At the DFT-r2SCAN level, SrAgHF<sub>6</sub> (space group #2) shows a mean Bader charge (Ag) of 1.53 e, a mean Bader charge (Sr) of 1.77 e, a mean Bader charge (H) of 0.74 e and a mean Bader charge (F) of -0.67 e.
According to r2SCAN+U+rVV10, KGe<sub>2</sub>VCl<sub>8</sub> (space group #2) has a site moments (V) of 1.74 μB.
At the r2SCAN+rVV10 shifted to the HSE06 gap level, RbAtF (space group I4/mmm) shows a calculated onset above band gap of 0.41 eV, an onset of direct absorption at 10 per μm of 4.15 eV, a direct absorption at 589 nm of 1.1 per μm and an efficiency of an ideal solar cell 0.5 μm thick by direct absorption of 10.9 %.
At the DFT-r2SCAN level, SrBr<sub>2</sub>·H<sub>2</sub>O (space group #62) shows a distance to the next valence band of 0.00 eV.